Simulation summary

Compound, Case, Theory, Remark, d_Cl-W [Å], r(Cl_ads–Zr_surf) [Å], Height relative to the topmost heavy atom of the surface before adsorption [Å]
clean monoclinic ZrO₂(1̄11) surface, "Cl atom (in Cl5W; bonded to W, and to Zr of the surface; one of 2 alike) of reacted WCl6 (split into Cl5W (on O and Zr) and Cl (on Zr)), coverage 0.75 per nm²", r2SCAN+rVV10, other products may be lower, 2.38, 2.98, 1.7